First-principles data

When an O atom (bonded to 2 In and 2 Zn; 2.60 Å from the defect) at interstitial H (charge -1; as H on metal; nearest metals Ga at 1.6 Å, Zn at 2.4 Å, Zn at 2.4 Å, Zn at 2.8 Å and In at 3.0 Å) in reduced-density amorphous InGaZnO4 (ρ = 5.24 g cm⁻³) is calculated with r2SCAN (remark: such values missed their lab check; a learned potential made the glass; usually not the lowest form at this charge), the nuclear quadrupole coupling constant C_Q of ¹⁷O is 1.57 MHz and the η_Q is 0.38.